[r2SCAN] Y₄Au₃Al [Pmm2], neutral antisite Au on the Y sublattice (next to 4 Al and 3 Au), 32-atom host supercell: average outward displacement of the defect's nearest neighbors = -0.235 Å, largest atomic shift in the host crystal = 0.451 Å
[r2SCAN] MgZnSiO4 [Pmc21], neutral Zn-on-Mg antisite, 28-atom cell: average outward displacement of the defect's nearest neighbors = 0.024 Å, largest atomic shift in the host crystal = 0.065 Å